First-principles data

## rhombohedral perovskite mercury titanate (R3̄c, #167)
r2SCAN+U results
average volume per atom: 11 A^3/atom

## Ca3SnTe4 (I4/mmm)
r2SCAN+rVV10 results
calculated E_gap: 1.0 eV

## Dy5Ga3O12 (Ia-3d)
r2SCAN results
remark: 4f moments left out
magnetic moment: 0.0 μB/atom

## Bi₂Pb₂Cu (001) surface (P4bm, #100)
r2SCAN results
surface energy: 0.3 J m⁻²

## Bi₂MnTeO₁₄Se₂ (P3̄1c, #163)
r2SCAN+rVV10 results
calculated E_gap: 2.2 eV

## Sr3YAlNb4SiO14 (P21)
SCAN results
average volume per atom: 13 A^3/atom

## SnFe₅Y (P4/nmm, #129)
r2SCAN results
remark: the magnetic order is undecided
largest local moment: 2.92 Bohr magnetons
magnetization: 0.00 T
abs((N_↑ − N_↓)/(N_↑ + N_↓)) at EF: 0.00 %
min(E_non-FM) − EFM: -1 meV per magnetic atom

## RbSc7Ta2B16O2 (P-6m2)
r2SCAN+rVV10 results
magnetic moment: 0.0 μB/atom